With RPBE on rescaled r2SCAN geometries, we obtain for a single C atom inserted into amorphous MoN (in one cell, at the highest saddle of the easiest endless path, with nearby atoms N 1.95, N 1.97, Mo 2.01, Mo 2.10, Mo 2.15 Å away, without zero-point energy) (remark: not checked against measurements; for H in metallic glasses such barriers are mostly above the measured ones; a learned potential made the glass) an activation energy of permeation (per atom, from diamond) of 3.35 eV.
Calculations on the reaction RuHF4* + H* → RuF4* + H2* on the Ru(0001) surface with harmonic transition-state theory on r2SCAN+rVV10//rev-vdW-DF2 (remark: the same calculation in rev-vdW-DF2 missed its lab check on barriers; the saddle has no imaginary mode on a rigid slab) yield a log10 of the forward rate constant in s⁻¹ (200 °C, per site at unit coverages) of 2.5, a log10 of the forward rate constant in s⁻¹ (300 °C, per site at unit coverages) of 4.5, a log10 of the forward rate constant in s⁻¹ (400 °C, per site at unit coverages) of 5.9 and a log10 of the backward rate constant in s⁻¹ (300 °C, per site at unit coverages) of 6.1.
With HSE06 (relaxed in HSE06), we obtain for the F dopant at the O site of amorphous Ga-Zn-O with cation ratio Ga:Zn = 2:1 (at the oxygen site bound to gallium at 1.83 and 1.84 Å and to zinc at 2.02 Å before defect formation) (remark: a learned potential made the glass; not checked against measurements; one site in one model) a Fermi level, counted upwards from the conduction band minimum, at which the ion takes two electrons and parts into a neutral O vacancy and a distant ion (charge +1) of 0.17 eV.
Calculations on Re on Ti's site in rutile TiO2 (P42/mnm) (net spin 3 μB at charge 0 and 4 μB at charge -1) with HISS (remark: the spin is unsure; depends on the cell's size; the host also self-traps holes; from an extrapolated curve; such barriers missed their lab check, and real ones can be far lower) yield a classical capture barrier from the configuration-coordinate curves (hole capture at charge -1) of 1.38 eV and a Marcus capture barrier (hole capture at charge -1) of 1.26 eV.